Simulation summary

MgBi in P$\bar{6}$m2, No. 187, under biaxial strain of +2% in the (0001) plane
functional: PBEsol
remark: doubtful
strain normal to the (0001) plane: -3.407 %